Cu2HgPbS4 (I-42m) by r²SCAN+SOC => density of states within about 0.2 eV of the Fermi energy 0.229 states/eV per atom
Rb2SnBrI3 (Immm, orthorhombic) by HLE16 (remark: doubtful) => orientationally averaged electronic relative permittivity εr,∞ 3.965, long-wavelength refractive index n∞ averaged over polarisation directions 1.991
Nb2Ni (I4/mcm, tetragonal) by DFT-HSE06 => wavenumber of the lowest-lying optical phonon at the Brillouin zone centre (negative if imaginary) -26.38 1/cm
V6SiAs (Pm-3, cubic) by DFT-PBEsol (remark: without LO-TO splitting) => highest-frequency Γ mode without LO–TO splitting 352 1/cm
Hg2As3Br (C2/c, monoclinic) by DFT-r2SCAN (remark: without LO-TO splitting) => highest-frequency Γ mode without LO–TO splitting 261 1/cm
Ta3Nb4 (I4/mmm), +1.5% biaxial strain in the (110) plane by mBEEF => density of states within about 0.2 eV of the Fermi energy 1.503 states/eV per atom
SrPbCu2As2 (P-3m1) by HSE12 => wavenumber of the lowest-lying optical phonon at the Brillouin zone centre (negative if imaginary) 46.71 1/cm
Ag2PbGeCl6 (R3) by DFT-HSE06 => mean atomic volume 29.3 Å³ per atom